Calculated properties

Formula & Space group & Theory & Heat of formation [eV atom⁻¹] \\
\hline
Cd$_2$Sn$_2$PSb$_3$ & C2 & hybrid DFT (HSE06) & -0.10 \\